First-principles data

We ran LDA on a Se-on-Bi substitution (site 2 of 2) in barium bismuthate (R3) (site fraction 1/8) (remark: doubtful: a missing or small moment may come from starting with too little spin, or none) and found that its M_tot per cell is 0.004 Bohr magnetons and its largest atomic spin magnetic moment is 0.000 Bohr magnetons.
When a Zn-on-Au substitution (9-fold site) in Au3BaSi (I4mm) (site fraction 1/15) is calculated with PET-OMat-S (machine-learned potential), the ΔE_sub is 0.40 eV.
When a Zn-on-Al substitution (10-fold site) in Al8Mn4La (C2/m) (site fraction 1/16) is calculated with r²SCAN (remark: not the ground state), the density of states within about 0.4 eV of the Fermi energy is 0.508 states/eV per atom, the DOS spin polarization near EF is -40.38 %, the M_tot per cell is 23.35 Bohr magnetons and the largest atomic spin magnetic moment is 3.213 Bohr magnetons.
When a slab model of the (100) surface of molybdenum monoboride (thickness ≈ 8 Å, Ta substituted for the outermost Mo) is calculated with PBEsol, the mean nearest-neighbor separation is 2.048 angstrom, the vertical height h between the lowest and highest atoms is 6.250 angstrom and the distance from a substituted site to the nearest host atom in the film is 2.288 angstrom.
We ran MACE-MPA-0 (machine-learned potential) on HgZn2MgSeTe3 (Pm) and found that its V/N is 31.0 Å³ per atom.
When a neutral Si-site vacancy (site 7 of 7) in Ge3Si7C2 (P3m1) (48-atom supercell) is calculated with GFN1-xTB (tight binding), the density of states within about 0.4 eV of the Fermi energy is 0.248 states/eV per atom.
When TiW2HfO8 (Imm2) is calculated with PBEsol, the E_f is -2.55 eV per atom.
When Ni2PtPdSiGe (P2_1/m) is calculated with MACE-MPA-0 (machine-learned potential), the V/N is 13.5 Å³ per atom.